Mo(110), with half a layer of O in threefold hollows (2×1), one impact of a neutral 50 eV Ar atom, incident along the normal, on a line that passes 0.97 Å from Mo 0.1 Å below the top and 1.70 Å from Mo at the top, slab at 0 K
functional: r2SCAN molecular dynamics
remark: not checked against measurements; one trajectory, not a mean
kinetic energy of the reflected Ar: 5.36 eV
share of its energy that the reflected Ar keeps: 10.7 %
exit angle of the reflected Ar (from the normal): 18 degrees
scattering angle of the reflected Ar (from its incident direction): 162 degrees

hydroxylated monoclinic HfO2(-111), with 2.3 terminal OH, 2.3 bridging OH and 2.3 H2O per nm², one impact of a neutral 50 eV Ar atom, normal incidence, impact parameter 1.16 Å to H (0.2 Å above the top) and 1.18 Å to O (0.3 Å below the top), slab at 0 K
functional: r2SCAN molecular dynamics
remark: not checked against measurements; the total energy wasn't well conserved; one trajectory, not a mean
kinetic energy of the reflected Ar: 8.64 eV
share of its energy that the reflected Ar keeps: 17.3 %

initially clean buckled-dimer Si(100)-p(2×2) with 13.5 F atoms added per nm², one impact of a neutral 35 eV Ar atom, perpendicular incidence, target point 0.1 Å from the highest Si, line 1.30 Å from F lying 0.8 Å above the top and 1.50 Å from F lying 0.6 Å above the top, substrate at 0 K
functional: r2SCAN molecular dynamics
remark: not checked against measurements; one trajectory, not a mean
kinetic energy of the reflected Ar: 2.25 eV
share of its energy that the reflected Ar keeps: 6.4 %
exit angle of the reflected Ar (from the normal): 22 degrees
scattering angle of the reflected Ar (from its incident direction): 158 degrees

monolayer WSe2, one impact of a neutral 35 eV Ar atom, normal incidence, impact line 0.51 Å from a top Se atom and 1.48 Å from a W atom 1.7 Å below the top, slab at 0 K
functional: r2SCAN molecular dynamics
remark: not checked against measurements; one trajectory, not a mean
kinetic energy of the reflected Ar: 9.33 eV
share of its energy that the reflected Ar keeps: 26.7 %
exit angle of the reflected Ar (from the normal): 28 degrees
scattering angle of the reflected Ar (from its incident direction): 152 degrees
kinetic energy of the Se ejected from the back: 0.67 eV
exit angle of the Se ejected from the back (from the normal): 21 degrees

β-Si3N4(0001) with 6.0 F per nm² and 6.0 NH per nm², one impact of a neutral 25 eV Ar atom, normal incidence, impact parameter 0.15 Å to H (0.7 Å above the top) and 0.52 Å to N (0.2 Å below the top), slab at 0 K
functional: r2SCAN molecular dynamics
remark: not checked against measurements; the slab is thin for this impact; one trajectory, not a mean
kinetic energy of the reflected Ar: 2.45 eV
share of its energy that the reflected Ar keeps: 9.8 %
exit angle of the reflected Ar (from the normal): 21 degrees
scattering angle of the reflected Ar (from its incident direction): 159 degrees